cubic PtBiSe [P2_13], bismuth-site lead, 1 of 8 replaced by PBEsol => DOS within ~0.4 eV of EF 0.426 states/eV per atom
hexagonal Zr2N2Te [P6_3/mmc], tellurium-site chlorine, 1 of 6 replaced by HSE06 => DOS within ~0.4 eV of EF 0.083 states/eV per atom
Pd3Ni7 [P-6m2], Fe substituting for Ni (site 2 of 4), 14.3% Fe by AM05 => DOS within ~0.4 eV of EF 1.491 states/eV per atom, DOS spin polarization near EF -54.01 %, total spin magnetic moment of the cell 7.204 Bohr magnetons, highest spin moment of any atom 2.588 Bohr magnetons
rhombohedral Hf4Ti3C2N5 [R3m], nitrogen-site phosphorus (site 2 of 5), 20% P substitution by HSE06 => DOS within ~0.4 eV of EF 0.255 states/eV per atom
hP12-tungsten diboride [P6_3/mmc], tungsten-site yttrium, 6.25% Y substitution by r2SCAN => DOS within ~0.4 eV of EF 0.251 states/eV per atom
tetragonal ditantalum silicide (Ta2Si) [I4/mcm], silicon-site cadmium, 1 of 8 replaced by r2SCAN => DOS within ~0.4 eV of EF 0.554 states/eV per atom
TiSi2 [P3212], Zn substituting for Si, 1 in 18 by LDA => DOS within ~0.4 eV of EF 0.514 states/eV per atom
CoNi2CuAl4 [R-3m], neutral Al-on-Ni antisite, 32-atom cell by r2SCAN+rVV10 => DOS within ~0.4 eV of EF 0.367 states/eV per atom
trigonal Hf3V2Se9Te [P3m1], neutral hafnium on the vanadium site (next to 3 Se and 3 Te), 45-site supercell by r2SCAN+D3(BJ) => DOS within ~0.4 eV of EF 0.310 states/eV per atom, DOS spin polarization near EF 66.99 %, total spin magnetic moment of the cell 6.144 Bohr magnetons, highest spin moment of any atom 1.721 Bohr magnetons
tetragonal MgRh2Zn [P4/mmm] by HSEsol => DOS within ~0.4 eV of EF 0.381 states/eV per atom
trigonal Zr6Bi2As [P31m], bismuth-site phosphorus, 1 of 6 replaced by r2SCAN+D3(BJ)+SOC => DOS within ~0.4 eV of EF 0.712 states/eV per atom
monoclinic YZr2Zn9 [C2/m], zirconium-site hafnium, 1 of 6 replaced by optPBE-vdW => DOS within ~0.4 eV of EF 0.678 states/eV per atom
tetragonal PtPdAgGa [P4mm] by PBEsol => DOS within ~0.4 eV of EF 0.263 states/eV per atom, shear modulus (VRH average) 55.45 GPa, Young's modulus (Voigt–Reuss–Hill average) 150.3 GPa, second-order elastic constant C11 251.9 GPa, second-order elastic constant C12 121.2 GPa, second-order elastic constant C13 151.3 GPa
In7As2Sb5 [C2/m] by HSE06 => DOS within ~0.4 eV of EF 0.440 states/eV per atom
MgSc6Cu5 [Cmmm], neutral Cu vacancy (site 3 of 3), 36-atom cell by r2SCAN => DOS within ~0.4 eV of EF 0.768 states/eV per atom
Hf3Mn8Al [P3m1] by LDA => DOS within ~0.4 eV of EF 1.178 states/eV per atom, highest spin moment of any atom 0.011 Bohr magnetons